Computed values

Calculations on the (100) surface of BaLa2PdO5 (space group P4/mbm) (ending in La over 2 O) with r2SCAN yield a γ_surf of 1.42 J/m2.

Calculations on an octalithium plumbate(2-1-13) slab (space group R-3, #148) (outermost layer Li, subsurface Li, Li and 2 O, from the bulk band edges) with r2SCAN yield a CBM depth below vacuum of 1.94 eV.